First-principles data

We ran DFT (PBEsol) on Ti6BSb2 [P-62m] and found that its electronic density of states near the Fermi level (within about 0.2 eV) is 0.479 states/eV per atom, its GH is 81.94 GPa, its Young's modulus E in the Hill approximation is 204.8 GPa, its elastic stiffness constant C11 is 250.4 GPa, its elastic stiffness constant C12 is 91.49 GPa and its elastic stiffness constant C13 is 86.38 GPa.
When ordered LiIn0.5Ga0.5Se2 [I-4] is calculated with DD-r2SCANH, the calculated band gap is 3.43 eV.
When La2PdSn [P4/mmm] is calculated with hybrid DFT (HSE06) (remark: doubtful: it includes the strain energy of another functional's geometry), the alloy formation enthalpy from the Pm-3m parent compounds Pd3Sn and La3Sn is -196.6 meV atom⁻¹.
We ran DFT (r2SCAN) on ZnSiN2 [R-3m] and found that its a-axis length is 2.821 Å, its unit-cell parameter c is 14.91 Å, its calculated density is 5.889 g/cm^3 and its mean nearest-neighbour distance is 1.986 Å.
When InAl3P3Sb [P3m1] is calculated with DFT (PBEsol), the polycrystalline transverse sound velocity is 3.130 km s⁻¹ and the Debye characteristic temperature from elastic data is 361.9 K.
When PdNiAgIn2 [P3m1] is calculated with DFT-LDA, the electronic density of states near the Fermi level (within about 0.2 eV) is 0.513 states/eV per atom.
We ran DFT (r2SCAN) on CsPS3 [Immm] and found that its E_form is -0.87 eV per atom.
We ran hybrid DFT (HSE06) on ordered Sc0.625In0.375N [R-3m] and found that its calculated smallest valence-to-conduction band gap at the same k-point is 3.017 eV and its direction-averaged hole mass mh (harmonic mean) is 0.405 m_e.
When BaZrO3 [R-3] is calculated with DFT (PBEsol), the low-frequency dielectric constant is 15.8. In experiments on BaZrO3 (perovskite, Pm-3m), the static permittivity is 43 (298 K).
We ran SG4 on Ir2Si [P-62m] and found that its E_form is -0.37 eV per atom.
When BaNiRhP2 [I-4m2] is calculated with DFT (r2SCAN), the volume is 19.3 Å^3/atom.
When SrCaS2 [R-3m] is calculated with SCAN+rVV10, the volume is 25.1 Å^3/atom.